Calculated properties

Crystal  Symmetry  Method  Remark  Calculated band gap [eV]
TlYGeCl6  P312  HSE06  -  4.55
C11H7BF9N3  P21  HSE06  -  5.10
YbMn(PO4)2  P-1  r2SCAN+U  -  0.53
Sr18La2MgRu9O40  C2/m  HSE06  -  0.00
Li3Co4O8  R-3m  HSE06  -  2.62
Mg30ZnVO32  P4/mmm  HSE06  -  3.16
Na2HgGe2S6  Cc  r2SCAN  -  2.43
Rb2SnBr4  Cmmm  HSE06  -  3.37
CuMn2O6  P-31m  HSE06  -  1.22
BaSr2CaSe4  P2/m  HSE06  -  2.91
NaCm2F8  C2/m  HSE06  -  0.00
Nb3SeI3Br4  P3m1  HSE06  -  1.48
TlMnAlF6  Imma  HSE06  -  4.67
CaMgRu2Ge2  P4mm  HSE06  -  0.00
K3SmTm2S6  C2/m  HSE06  4f levels left out  3.22
PaTcIn  C2/m  r2SCAN  -  0.00